First-principles data

In$_{2}$ZrF$_{6}$ [C2/m], Br substituting for F (Br$_{F}$) (site 1 of 2), 1 in 18 by DFT (PBEsol) => mean distance between the dopant and the closest atom 2.706 Å
Ba$_{2}$V$_{3}$O$_{9}$ [P2$_{1}$], Ge substituting for O (Ge$_{O}$) (site 7 of 9), 1 in 18 by r2SCAN meta-GGA (remark: doubtful) => mean distance between the dopant and the closest atom 1.837 Å, change in average atomic volume 3.704 %
AgHS [Ama2], Cl substituting for S (Cl$_{S}$), 1 in 8 by r2SCAN meta-GGA => mean distance between the dopant and the closest atom 1.412 Å, change in average atomic volume 10.24 %
Ag$_{2}$CuAsO$_{4}$ [P1], Cl substituting for O (Cl$_{O}$) (site 3 of 4), 1 in 16 by r2SCAN meta-GGA => mean distance between the dopant and the closest atom 2.401 Å, change in average atomic volume 7.080 %
3R delafossite YCuO$_{2}$, Si substituting for O (Si$_{O}$), 12.5% Si by HSE06 hybrid DFT => mean distance between the dopant and the closest atom 2.190 Å, change in average atomic volume -1.555 %
Pd$_{6}$S [P$\bar{3}$1c], Sn substituting for Pd (Sn$_{Pd}$), 1 in 36 by r2SCAN meta-GGA (remark: doubtful: a label or description may not fit the structure that was computed) => mean distance between the dopant and the closest atom 2.699 Å
RbNa$_{2}$TaSe$_{4}$ [I$\bar{4}$2m], As substituting for Se (As$_{Se}$), 1 in 16 by DFT (PBEsol) => mean distance between the dopant and the closest atom 2.449 Å
beta-CuCNS [P6$_{3}$mc], Pb substituting for Cu (Pb$_{Cu}$), 1 in 8 by r2SCAN meta-GGA => mean distance between the dopant and the closest atom 2.445 Å, change in average atomic volume 3.400 %